Computed values

A film, in (010) orientation, of Sn3Pd2RhYLa2 (about 13 Å thick ({10-10} on the underlying hexagonal axes), with Lu for the outermost La) was studied in HISS, where its work function equals 3.48 eV. Within PBEsol+SOC, the (100) surface plane of AlAu4Ti3 (space group I4/mmm) (4.4 Å film) is found to have a work function of 4.44 eV. The (110) surface plane of InNiY2 (space group P4/mmm) (12.0 Å film) was studied in MGGAC, where its work function equals 3.46 eV. The (101) surface of CaPd4Sn2 (space group I4/mcm) (8.7 Å film) was studied in HSE06, where its work function equals 4.07 eV. Within vdW-DF-cx, the (001) surface plane of InSc3Mg (space group Cmcm) (7.0 Å film) is found to have a work function of 3.00 eV. The (110) surface plane of ZnAgYLa (space group P4mm) (10.2 Å film) was studied in r²SCAN, where its work function equals 3.19 eV. The (110) surface of Ba3LaAg4 (space group P4/mmm) (11.1 Å film) was studied in HSE06, where its work function equals 2.37 eV. The (110) surface plane of Ag4YLa5 (space group P4/mmm) (10.6 Å film) was studied in optB88-vdW, where its work function equals 3.05 eV. Within GGA-PBEsol, the (11-20) surface plane of Hf2CSe (space group P6_3/mmc) (6.8 Å film) is found to have a work function of 3.83 eV. Within optB86b-vdW, the (110) surface plane of Zr4NS (space group I4_1md) (8.4 Å film) is found to have a work function of 3.31 eV. Within GGA-PBEsol, N replacing S (NS) (site 3 of 4) in a sheet of Sn3GeS4Se4 (1 in 12) is found to have a work function of 5.95 eV. Within r²SCAN, the (11-20) surface plane of Al4Co3 (space group R3m) (4.1 Å film) (remark: doubtful) is found to have a work function of 4.26 eV.